{"formula": "solute Mn at the Σ11 (113) [1-10] symmetric tilt boundary of a bcc Mo bicrystal", "case": "segregant areal density 1.01 nm^-2", "xc": "PBEsol", "remark": "the same calculation in r2SCAN missed its lab check", "E_seg at the most stable site (reference: most stable site in bulk Mo, negative = bound) [eV]": -1.17}